DFT results

crystal, symmetry, case, method, remark, density of states within about 0.2 eV of the Fermi energy [states/eV per atom]
AgAl3, R-3m, on the lattice of NiAl3, PBEsol, doubtful, 0.399